According to r2SCAN, against HSE06's band edges, a Ca_i center in beta-cadmium diphosphide has a donor energy level below the bottom of the conduction band of 0.51 eV and a trap depth of the deepest defect level, relative to the nearest band edge of 0.51 eV. At the HSE06 level, thortveitite-type scandium digermanate [C2/m, monoclinic] shows a calculated band gap Eg of 6.29 eV. According to r2SCAN, Hf5Sb3 [P63/mcm] has a net spin moment of 0.00 μ_B/atom. According to r2SCAN, a V_Cu× center in Cu7Ag3 [P4/mmm, tetragonal] has a change in net magnetic moment per vacancy of 0.00 μ_B. According to r2SCAN, a (11-21)-oriented MnAl5 surface [P-62m, hexagonal] has a specific surface energy of 1.14 J/m². According to r2SCAN, Hf5ZrN6 [P-3m1, trigonal] has a mass density of 12.50 g/cm^3, an energy above the convex hull of competing phases of 139 meV atom⁻¹, an atomization energy per atom of 7.32 eV per atom and a total DOS at the Fermi energy of 0.30 per eV per atom. According to r2SCAN, the (201) surface of HfGe7Si16S48 [C2] (remark: perhaps lowered by a distortion) has a specific surface energy of 0.37 J/m². At the rev-vdW-DF2 level, a (101)-oriented surface of titanium tritelluride (TiTe3) [P2_1/m, monoclinic] shows a specific surface energy of 0.28 J/m². According to RPBE, a (0001)-oriented Ti2Re surface [P-3m1, trigonal] (remark: on (0001), nearest to Re and Ti) has an activation barrier Ea for dissociating gaseous N2 on the surface, calculated with the RPBE functional of 0.01 eV. At the an estimate of Ce³⁺'s light (r2SCAN+U ΔSCF and a learned potential's force constants, scaled to measurement) level, LaMgAl3O7 [Cmm2] shows an estimated photon energy of 5d → 4f emission from trivalent cerium of 3.12 eV. According to HSE06, Ba2Sc2O5 [C2/m, monoclinic] has a calculated minimum direct energy gap of 5.43 eV. According to r2SCAN, a (130)-oriented Nb4AlC2 surface [Cmcm, orthorhombic] has a vacuum work function of 4.27 eV.